SevenNet-0 (machine-learned potential) run on NbRu3 (space group I4/mmm), (100) surface, 5.8 Å film finished: surface formation energy = 2.5 J/m^2
DFT-PBEsol run on CsVCl6 (space group F-43m), (110) surface, 7.1 Å film finished: surface formation energy = 0.0 J/m^2
DFT (LDA) run on PdHf2Si2(100) slab (space group Immm), film thickness 5.7 Å (remark: doubtful: it includes the strain energy of another functional's geometry) finished: surface formation energy = 2.6 J/m^2
TM run on Au4Pd3Y(100) slab (space group Immm), film thickness 9.9 Å (remark: doubtful: it includes the strain energy of another functional's geometry) finished: surface formation energy = 1.7 J/m^2